Calculated properties

With r2SCAN+U, we obtain for Br₂Cr₂I₇Rb₄ in Pm (remark: the magnetic order is undecided) a total magnetic moment per atom of 0.0 Bohr magnetons per atom.
Calculations on Ac₂BaO₈Si₂ in R3̄m with r2SCAN meta-GGA yield a total magnetic moment per atom of 0.0 Bohr magnetons per atom.
With DFT (PBE), we obtain for Co₅Y₃ in Cmcm a total magnetic moment per atom of 0.0 Bohr magnetons per atom.
With r2SCAN meta-GGA, we obtain for F₄OThTl₂ in Amm2 a total magnetic moment per atom of 0.0 Bohr magnetons per atom.
With DFT (PBE), we obtain for dizirconium carbide in Pa3̄ a total magnetic moment per atom of 0.0 Bohr magnetons per atom.
With vdW-DF3-opt2, we obtain for magnesium gallium sulfide in I4̄ a total magnetic moment per atom of 0.0 Bohr magnetons per atom.
With r2SCAN meta-GGA, we obtain for NaHS in Ama2 a total magnetic moment per atom of 0.0 Bohr magnetons per atom.
Calculations on Fe3V3O8 in R-3m with r2SCAN meta-GGA yield a total magnetic moment per atom of 0.5 Bohr magnetons per atom.